DFT results

OH-terminated m-HfO2(001) (7.6 bridging OH nm⁻²), Hf atom (bonded to 4 Cl, and to 3 O of the surface) of intact adsorbed HfCl4, adsorbate coverage of 0.95 per nm²
functional: r2SCAN ΔSCF on r2SCAN+rVV10 geometries
remark: not checked against measurements; partly dissociated, with a bond stretched by over 18%; less sure for a transition metal in a compound
core-level Hf 4f7/2 binding-energy shift (relative to Hf bonded to 4 Cl in gaseous HfCl4): -2.30 eV
initial-state part of the Hf 4f7/2 shift (relative to Hf bonded to 4 Cl in gaseous HfCl4): -1.07 eV
final-state (screening) part of the Hf 4f7/2 shift (relative to Hf bonded to 4 Cl in gaseous HfCl4): -1.23 eV